{"compound": "LaNi4Ga", "space_group": "P-6m2", "method": "GGA-PBEsol", "300 K nanowire resistivity for a square cross section 8 nm on a side [μΩ-cm]": 22.9}
{"compound": "Ni3Pd3Ge2Si", "space_group": "P-62m", "method": "GGA-PBEsol", "300 K nanowire resistivity for a square cross section 8 nm on a side [μΩ-cm]": 34.9}
{"compound": "LaRu2Ge2", "space_group": "I4/mmm", "method": "GGA-PBEsol", "300 K nanowire resistivity for a square cross section 8 nm on a side [μΩ-cm]": 18.8}
{"compound": "Li7B2", "space_group": "P-6m2", "method": "GGA-PBEsol", "300 K nanowire resistivity for a square cross section 8 nm on a side [μΩ-cm]": 18.3}
{"compound": "NaSrHg2Sn2", "space_group": "P-6m2", "method": "GGA-PBEsol", "300 K nanowire resistivity for a square cross section 8 nm on a side [μΩ-cm]": 47.3}
{"compound": "NbZn2Ga", "space_group": "P4/mmm", "method": "GGA-PBEsol", "300 K nanowire resistivity for a square cross section 8 nm on a side [μΩ-cm]": 26.6}
{"compound": "Sr2Au2GeSi", "space_group": "P-6m2", "method": "GGA-PBEsol", "300 K nanowire resistivity for a square cross section 8 nm on a side [μΩ-cm]": 32.9}
{"compound": "PdAl2", "space_group": "Fm-3m", "method": "GGA-PBEsol", "300 K nanowire resistivity for a square cross section 8 nm on a side [μΩ-cm]": 15.1}